Calculated properties

At the HSE06-D3(BJ)//r2SCAN+rVV10 level, the reaction O-H* + SiMe3(OMe) → O-SiMe3* + MeOH (first ligand exchange) on amorphous SiO2 surface bearing 4.1 OH groups per nm² (1.45 nm² cell) (remark: r2SCAN+rVV10 missed its lab check on barriers; one patch of a glass that a learned potential made) shows an Ea (relative to the adsorbed state) of 1.54 eV, an energy of the transition state above the separated reactants of 0.41 eV, a reverse barrier from the adsorbed products of 1.31 eV and a ΔE‡_overall, largest rise from any state to a subsequent one, desorption step included of 1.54 eV.
According to optB88-vdW//r2SCAN+rVV10, the reaction C3H9OSi* + H2O → C3H10OSi + OH* at a full inhibitor layer of hexamethyldisilazane (bound by SiMe3(NHSiMe3) + H* → SiC3H9* + SiC3H11N; 2.5 per nm²) on a-HfO2 with an OH site density of 6.7 sites/nm² (1.19 nm² cell) (remark: r2SCAN+rVV10 missed its lab check on layers' densities and losses; one patch of a glass that a learned potential made) has an activation energy Ea referenced to the adsorbed state of 1.07 eV, a saddle-point energy relative to the isolated reactants of 0.12 eV, a reaction energy to the adsorbed products, relative to the separated reactants of -0.14 eV, an E(separated products) − E(separated reactants) of 0.59 eV and an energy required to desorb the gaseous product of 0.74 eV.
At the HSE06-D3(BJ)//r2SCAN+rVV10 with a ωB97M-V cluster correction level, the etch step (*O)(*Si)(*SiF)SiF + HF(g) → (*O)(*Si)SiF2 + *SiHF (HF breaking the Si-Si dimer bond; O inserted in one of its back bonds) on Si(100)-(2×1), with one F on each dimer atom (1.18 nm² cell) (remark: r2SCAN+rVV10 missed its lab check on barriers) shows a forward barrier from the adsorbed state of 1.67 eV, a ΔETS vs. isolated reactants of 1.35 eV and a backward barrier of 3.36 eV.
At the HSE06-D3(BJ)//r2SCAN+rVV10 with a CCSD(T) cluster correction level, the reaction NH2* → NH* + H* (decomposition of an adsorbed fragment; the group's H moves to a surface C atom that is two bonds from its site) at two neighbouring atoms of a step's edge (C-NH2 and bare C) on bilayer-stepped 4H-SiC(0001), otherwise H-saturated (2.62 nm² cell) (remark: r2SCAN+rVV10 missed its lab check on barriers; the reference surface relaxed to a lower form) shows an energy barrier of 1.47 eV and a reverse activation barrier Ea(rev) of 1.80 eV.
According to HSE06-D3(BJ)//r2SCAN+rVV10, the etch step *AlF2 + HF(g) → *AlF2-F + H (on 1 N) (HF splitting its H-F bond) on AlN(0001), with three F for every four top Al atoms (1.00 nm² cell) (remark: not checked against measurements; the polar slab has an unscreened field) has a forward barrier from the adsorbed state of 1.34 eV and a ΔETS vs. isolated reactants of -0.28 eV.
At the r2SCAN+rVV10 level, the reaction H2(g) + CH3* → H* + CH4(g) (exchange with a surface group; the molecule's H atom bonds to the surface group's C atom, and the rest of the molecule stays on the surface) at a surface Ga atom on otherwise H-covered GaN(0001) (H on three top atoms in four, a neighbouring Ga bears H, 1.05 nm² cell) (remark: not checked against measurements) shows an Ea (relative to the adsorbed state) of 0.87 eV, an energy of the transition state above the separated reactants of 0.63 eV, a reverse barrier from the adsorbed products of 1.13 eV and a ΔE‡_overall, largest rise from any state to a subsequent one, desorption step included of 0.87 eV.
According to rev-vdW-DF2//r2SCAN+rVV10, the reaction BuSH → SH* + C4H9* (BuSH = butanethiol) on Cu(100) (clean surface) (1.01 nm² cell) (remark: r2SCAN+rVV10 missed its lab check on barriers) has an activation energy Ea referenced to the adsorbed state of 0.97 eV and a saddle-point energy relative to the isolated reactants of -0.03 eV.
At the RPBE//r2SCAN+rVV10 level, the etch step SOCl2(g) → Cl (on 1 Mg) + SOCl (on 2 Mg and 1 O) (SOCl2 breaking its S-Cl bond) on MgO(100) (clean surface) (1.41 nm² cell) (remark: not checked against measurements; a lower path may exist) shows a forward barrier from the adsorbed state of 0.72 eV, a ΔETS vs. isolated reactants of 0.86 eV, a backward barrier of 1.18 eV and a ΔE‡_overall (maximum of Ej − Ei with state j after state i) of 0.86 eV.
At the HSE06-D3(BJ)//r2SCAN+rVV10 level, the etch step (*Si)2(*SiH)Ge(OH) + H2O(g) → (*Si)(*SiH)Ge(OH)2 + *SiH (H2O breaking the Ge-Si back bond) on (100) surface of Si0.5Ge0.5 in the 2×1 reconstruction with one H at each end of every dimer (at the Ge that starts bonded to O at 1.81, Si at 2.40, Si at 2.42 and Si at 2.46 Å, whose 2.42 Å bond breaks, 1.22 nm² cell) (remark: r2SCAN+rVV10 missed its lab check on barriers; one random arrangement of the alloy) shows a forward barrier from the adsorbed state of 1.85 eV, a ΔETS vs. isolated reactants of 1.39 eV and a backward barrier of 0.95 eV.
According to HSE06-D3(BJ)//r2SCAN+rVV10, the reaction Ru(chd)(CO)3 → Ru(chd)(CO)2* + CO (neutral ligand's displacement; chd = 1,3-cyclohexadiene) on hydroxylated α-Al2O3(0001) with 15.3 bridging OH/nm² (1.37 nm² cell) (remark: not checked against measurements; a higher saddle may lie on the way; a lower path may exist; the saddle may be that of another motion) has an Ea (relative to the adsorbed state) of 1.80 eV, an energy of the transition state above the separated reactants of 0.95 eV, a reverse barrier from the adsorbed products of 0.25 eV and a ΔE‡_overall, largest rise from any state to a subsequent one, desorption step included of 1.84 eV.
According to HSE06-D3(BJ)//r2SCAN+rVV10, the reaction H* + H* → H2(g) (recombinative desorption) at the two atoms of one dimer (Si-H and Si-H) on otherwise adsorbate-free Si(001) 2×1 surface with one Sn atom in the subsurface directly under the adsorption site (2.36 nm² cell) (remark: r2SCAN+rVV10 missed its lab check on barriers) has an energy barrier of 2.44 eV and a reverse barrier from the adsorbed products of 0.52 eV.
At the RPBE//r2SCAN+rVV10 level, the reaction HfCl4 → HfCl3* + Cl* (dissociative adsorption) on bare RuO2(110) (1.18 nm² cell) (remark: r2SCAN+rVV10 missed its lab check on barriers; a higher saddle may lie on the way; its electronic state is in doubt; r2SCAN+rVV10's magnetism here may be an artefact) shows an Ea (relative to the adsorbed state) of 0.17 eV, an energy of the transition state above the separated reactants of -0.92 eV and a reverse activation barrier Ea(rev) of 0.05 eV.